low-density a-InGaZnO4 model with ρ = 5.24 g·cm⁻³, O atom (bonded to 3 In and 1 Ga; 2.35 Å from the defect) at an O vacancy (charge +2; the missing O was bonded to 1 In and 2 Ga; nearest metals Ga at 1.9 Å, Ga at 2.2 Å, In at 2.7 Å, Ga at 3.2 Å and Zn at 3.5 Å)
functional: DFT-r2SCAN
remark: such values missed their lab check; a learned potential made the glass
NQCC C_Q for ¹⁷O: 3.38 MHz
asymmetry η_Q of the quadrupole coupling tensor: 0.51